CdSe3Zn2 (Cc, No. 9), I incorporated on the Se sublattice (ISe) (site 3 of 3), substituted fraction x = 1/18 by r2SCAN+D3(BJ) (remark: doubtful: it includes the strain energy of another functional's geometry) -> ΔE_sub 1.85 eV
PbPdYb (P-62m, No. 189) by HSE06 -> electronic density of states near the Fermi level (within about 0.2 eV) 0.385 states/eV per atom
CGe8Sn (Cm, No. 8) by HISS -> electronic density of states near the Fermi level (within about 0.4 eV) 0.050 states/eV per atom
CaRuY2, slab model of the (110) surface, around 10 Å in thickness, indices relative to the ordered structure's axes, outermost Ca exchanged for Ba by vdW-DF3-opt1 -> electronic density of states near the Fermi level (within about 0.2 eV) 1.069 states/eV per atom
Mg2Pd5Ag4Au (Cm) by r2SCAN -> volumetric mass density 10.39 g/cm3, mean nearest-neighbor separation 2.782 Å, lattice parameter along the a axis 11.92 Å, b 4.066 Å, unit cell dimension c 8.890 Å, β (conventional cell) 116.2 degrees
Al2GaInS6 (R3, No. 146), Sn incorporated on the Al sublattice (SnAl) (site 1 of 2), substituted fraction x = 1/6 by r2SCAN -> lattice parameter along the a axis 6.256 Å, unit cell dimension c 17.01 Å, avg. dopant–NN distance (6 neighbors) 2.667 Å, atomic volume change ΔΩ/Ω0 3.363 %
elpasolite cesium sodium lanthanum chloride (Fm-3m, No. 225), neutral missing Cs atom (VCs), simulation box of 30 atoms by PBEsol (remark: doubtful: the moment doesn't fit the electron count, so bands are partly filled on this k-mesh) -> cell spin magnetic moment 0.504 Bohr magnetons, largest on-site spin moment 0.030 Bohr magnetons
Ge2PdY (P2_1/m, No. 11), Zr incorporated on the Y sublattice (ZrY), substituted fraction x = 1/8 by N12 (remark: doubtful: it includes the strain energy of another functional's geometry) -> ΔE_sub 0.79 eV
Al2IrSc, slab model of the (001) surface, around 14 Å in thickness, indices relative to the ordered structure's axes, outermost Al exchanged for Tl by HSE06 -> workfunction 3.93 eV
CaCl2Cs2I2 (I4/mmm, No. 139), Te incorporated on the I sublattice (TeI), substituted fraction x = 1/10 by PBEsol -> calculated largest Eg near the Fermi energy 3.449 eV, calculated ε(lowest unoccupied) − ε(highest occupied) 0.000 eV
RhTaZr2 (P4/mmm, No. 123) by PBEsol+DMFT -> highest long-lived on-site d-electron moment in the paramagnetic (PM) phase 0.055 Bohr magnetons, maximum instantaneous local moment of a d shell 1.218 Bohr magnetons
Al3In3P4Sb2 (P1, No. 1), neutral O at an interstitial site (O_i), simulation box of 24 atoms by r2SCAN -> largest displacement of a host atom 0.519 Å